compound  case  method  remark  charge state stable throughout the band gap of Si0.75Ge0.25 [e]
O3≡Si• dangling bond near the SiO2/Si0.75Ge0.25(110) interface, with the Si0.75Ge0.25 pseudomorphically strained to Si  z = 4.3 Å into amorphous SiO2, with z = 0 at interface 2  TASK  one site in one model; shallow levels aren't counted  0.00